Au2AgSn4 (R-3m), Ga substituting for Sn (4-fold site), 25% Ga; LDA; DOS near E_F (about ±0.4 eV) 0.365 states/eV per atom
Sr3Al11 (C2/m, #12), Ge substitutional on Al (12-fold site), 1 out of 22; LDA (remark: doubtful: the cells may differ in a second way, such as a distortion that only some of them made, so their differences needn't come from the stated change); DOS near E_F (about ±0.4 eV) 0.329 states/eV per atom
ordered Ba0.5Sr0.5GaAl (P4mm, #99), neutral H in an interstitial position, calculated in a cell of 24 atoms; rMS-RPBEl; DOS near E_F (about ±0.4 eV) 0.316 states/eV per atom
Cu2Au6In (Immm); r2SCAN; DOS near E_F (about ±0.4 eV) 0.288 states/eV per atom
TaWMo2N4 (P-3m1, #164), neutral H in an interstitial position, calculated in a cell of 32 atoms; r2SCAN; DOS near E_F (about ±0.4 eV) 0.337 states/eV per atom
Nb3Au2 (I4/mmm), Li substituting for Au, 1 in 10; HSE06; DOS near E_F (about ±0.4 eV) 0.488 states/eV per atom
MgZr3Ti2 (P4/mmm, #123); HSE06; DOS near E_F (about ±0.4 eV) 0.773 states/eV per atom
Sc3CoIn2 (P4/mmm, #123); HISS; DOS near E_F (about ±0.4 eV) 0.267 states/eV per atom; spin polarisation near the Fermi level 14.01 %; max. atomic spin moment m_s 1.813 Bohr magnetons